Crystal	Case	Method	Remark	Photon energy of vertical emission on electron capture at charge +2, if radiative [eV]
m-hafnium oxide	Ir_Hf defect, net spin 3 μB at charge +2 and 2 μB at charge +1, in a metastable form at charge +1	DFT (r2SCAN)	the spin is unsure; such energies were too low in their lab check	3.42